Cs₂MgTe₂ (Ibam) by derived from HSE06, and from the study of self-trapping (r²SCAN+rVV10, with the carrier's self-interaction removed), with any spin-orbit correction => calculated bandgap with any SOC correction, minus the depth of the hole polaron level 2.76 eV
BeZnGe₂As₄ (I4̄2m), Mg_Ge by a hydrogen-like model (on r²SCAN's band mass) (remark: a hydrogen-like estimate) => energy of the defect's acceptor level (E_VBM = 0) 0.02 eV, distance of the deepest charge transition level from the closer band edge 0.10 eV
W11Mo5 (Pm), interstitial H by r2SCAN meta-GGA => E_bind (single H interstitial) -0.66 eV, ΔV_rel(H_i) 2.9 Å³, change in total magnetization of the cell upon insertion of one H atom 0.00 μ_B
kesterite Cu₂BeSnSe₄ by HSE06 hybrid DFT => calculated lowest direct bandgap 1.20 eV, calculated E_gap with SO coupling 1.12 eV
Y24Al7OsO48 (Cm), (021) surface by r2SCAN meta-GGA => E_surf 1.12 J/m²
Ca₂MgBi₂ (Cmc2₁) by r²SCAN+rVV10 => shear modulus G 21 GPa, E 52 GPa
α-Ga2O3 (R-3c) by r²SCAN+rVV10 => elongation of the equilibrium crystal habit 1, Wulff shape flatness 1.134, fraction of the Wulff shape covered by the predominant {hkl} family 48 %, average surface energy of the equilibrium crystal shape 1.71 J/m², formation energy of a 5-nanometer particle -2.012 eV atom⁻¹, sphericity of the Wulff shape 0.95
EuO(NO₃) (Aem2) by r²SCAN+rVV10 => cell volume per atom 12.4 Å^3/atom